Simulation summary

cubic SnPt₄Sr (F-43m, #216) | DFT (LDA) (remark: doubtful: it includes the strain energy of another functional's geometry) | ΔHf -0.6 eV/atom
Ta4Pd (Fmmm) | EAM (force field) (remark: doubtful: it relaxed to a cell whose proportions differ from the given one's by over 8%) | compression modulus 179 GPa
tetragonal Rh₄MoAl₅ (P4/mmm, #123) | DFT-PBEsol | ΔHf -0.9 eV/atom
tetragonal AuNiCr₂ (P4/mmm, #123) | HSE03 | calculated energy gap 0.0 eV